PBEsol with the coupling to phonons run on tetragonal Ti₂TaGe (space group #123) finished: electronic heat capacity coefficient γel = 11.93 mJ/(mol K²)
r2SCAN meta-GGA run on rhombohedral Bi₂SI (space group #166) finished: width of the hyperbolic energy window = 0.00 eV, CIELAB chroma = 3, L* = 67, a* = 1, CIELAB yellow-blue coordinate b* = -3, integrated solar absorptance A_sol of an optically flat surface = 63 %
DFT (PBEsol) run on trigonal K₃TiPt₂ (space group #164), wavelength: 633, thickness: 10 finished: CIELAB yellow-blue coordinate b* = 3, CIELAB chroma = 3, integrated solar absorptance A_sol of an optically flat surface = 49 %, daylight transmittance at a film thickness of 10 nm = 53 %, width of the hyperbolic energy window = 0.00 eV, polarization contrast in reflectance at 633 nm = 10 points
r2SCAN meta-GGA run on Zr3CdC (space group Pm-3m) finished: minimum plasma frequency over polarization directions = 3.70 eV, integrated solar absorptance A_sol of an optically flat surface = 51 %, plasmonic figure of merit −ε′/ε″ at 450 nm = 0.18, spectral reflectance at 450 nm = 59 %, polarization contrast in reflectance at 450 nm = 0 points